DFT results

InGaZnO4 with an amorphous structure, O atom (bonded to 1 In, 1 Ga and 2 Zn; to 1 In and 3 Zn without the defect; 3.86 Å from the defect) at an O vacancy (charge +2; the missing O was bonded to 2 In, 1 Ga and 1 Zn; nearest metals Ga at 2.1 Å, In at 2.4 Å, Zn at 2.6 Å, In at 2.8 Å and Zn at 3.2 Å); LAK on r²SCAN geometries (remark: such values missed their lab check; a learned potential made the glass; includes a lasting rearrangement of the glass); quadrupole coupling C_Q of ¹⁷O: 1.67 MHz